DFT results

Ca3LaMg4 in P4/mmm, tetragonal was studied in DFT-r2SCAN, where its interband ε2 (3 eV) equals 6.3 and its interband ε2 (5 eV) equals 2.7.
Within DFT-r2SCAN, ErCr2Si2 in I4/mmm, tetragonal is found to have an interband ε2 (3 eV) of 19 and an interband ε2 (5 eV) of 7.3.
Within DFT-r2SCAN, Y3Cu2Ga4 in C2/m is found to have an interband ε2 (0.5 eV) of 56, an interband ε2 (0.75 eV) of 30, an interband ε2 (1 eV) of 35, an interband ε2 (1.25 eV) of 25, an interband ε2 (1.5 eV) of 24 and an interband ε2 (2 eV) of 13.
Within DFT-r2SCAN, HfCu6Ga6 in Immm, orthorhombic is found to have an interband ε2 (0.5 eV) of 83, an interband ε2 (0.75 eV) of 43, an interband ε2 (1 eV) of 34, an interband ε2 (1.25 eV) of 29, an interband ε2 (1.5 eV) of 27 and an interband ε2 (2 eV) of 23.
BaMgAg2In2 in P-3m1 was studied in DFT-r2SCAN, where its interband ε2 (0.5 eV) equals 24, its interband ε2 (0.75 eV) equals 38, its interband ε2 (1 eV) equals 20, its interband ε2 (1.25 eV) equals 13, its interband ε2 (1.5 eV) equals 16 and its interband ε2 (2 eV) equals 14.
Within DFT-r2SCAN, AcPd2F8 in Immm is found to have an interband ε2 (0.5 eV) of 0.34, an interband ε2 (0.75 eV) of 0.97, an interband ε2 (1 eV) of 1.3, an interband ε2 (1.25 eV) of 2.2, an interband ε2 (1.5 eV) of 0.82 and an interband ε2 (2 eV) of 0.24.
Within DFT-r2SCAN, ScCuGe in P6_3mc, hexagonal is found to have an interband ε2 (0.5 eV) of 2.2, an interband ε2 (0.75 eV) of 7.3, an interband ε2 (1 eV) of 18, an interband ε2 (1.25 eV) of 15, an interband ε2 (1.5 eV) of 14 and an interband ε2 (2 eV) of 38.
Within DFT-r2SCAN, Ti4SiN3 in P6_3/mmc, hexagonal is found to have an interband ε2 (0.5 eV) of 57, an interband ε2 (0.75 eV) of 51, an interband ε2 (1 eV) of 41, an interband ε2 (1.25 eV) of 36, an interband ε2 (1.5 eV) of 33 and an interband ε2 (2 eV) of 23.
Within DFT-r2SCAN, Y2Mg3Cu9 in C222, orthorhombic is found to have an interband ε2 (0.5 eV) of 85, an interband ε2 (0.75 eV) of 51, an interband ε2 (1 eV) of 47, an interband ε2 (1.25 eV) of 34, an interband ε2 (1.5 eV) of 24 and an interband ε2 (2 eV) of 11.
Within DFT-r2SCAN, ScMgRhIr in F-43m, cubic is found to have an interband ε2 (3 eV) of 8.7 and an interband ε2 (5 eV) of 13.
Within DFT-r2SCAN, Hf3Pd2Zn3 in P-62m, hexagonal is found to have an interband ε2 (3 eV) of 13 and an interband ε2 (5 eV) of 7.9.
Mg2ZnSn2 in Ibam was studied in DFT-r2SCAN, where its interband ε2 (0.5 eV) equals 79, its interband ε2 (0.75 eV) equals 46, its interband ε2 (1 eV) equals 35, its interband ε2 (1.25 eV) equals 26, its interband ε2 (1.5 eV) equals 23 and its interband ε2 (2 eV) equals 28.
Ag5Ga4 in Immm, orthorhombic was studied in DFT-r2SCAN, where its interband ε2 (0.5 eV) equals 98, its interband ε2 (0.75 eV) equals 81, its interband ε2 (1 eV) equals 68, its interband ε2 (1.25 eV) equals 52, its interband ε2 (1.5 eV) equals 36 and its interband ε2 (2 eV) equals 19.
Within DFT-r2SCAN, InGa3 in Cmcm is found to have an interband ε2 (0.5 eV) of 190, an interband ε2 (0.75 eV) of 156, an interband ε2 (1 eV) of 116, an interband ε2 (1.25 eV) of 87, an interband ε2 (1.5 eV) of 65 and an interband ε2 (2 eV) of 29.
Ca2Au3Sb in Fmmm, orthorhombic was studied in DFT-r2SCAN, where its interband ε2 (3 eV) equals 9.1 and its interband ε2 (5 eV) equals 6.3.
LaAg2Ga2 in P4/nmm, tetragonal was studied in DFT-r2SCAN, where its interband ε2 (0.5 eV) equals 64, its interband ε2 (0.75 eV) equals 39, its interband ε2 (1 eV) equals 27, its interband ε2 (1.25 eV) equals 23, its interband ε2 (1.5 eV) equals 21 and its interband ε2 (2 eV) equals 13.